Calculated properties

Compound & Space group & Method & Volume per atom [Å^3/atom] \\
\hline
PSF$_{3}$ & P2$_{1}$/c, #14 & r2SCAN+rVV10 & 18.1 \\